Computed values

Within DFT (LDA), YTi2AlC (P4/mmm) (remark: doubtful: the cell and its end members may not have kept one structure) is found to have an energy of mixing from Y3AlC and Ti3AlC in the Pm-3m structure of 142.5 meV/atom.